| Compound | System | Functional | min. d(N–Ru), adsorbate N to surface Ru [Å] |
|---|---|---|---|
| trimethyl(pyrrolidino)silane adsorbed on bare Ru(0001) | coverage 0.99 per nm², intact | rev-vdW-DF2 | 2.46 |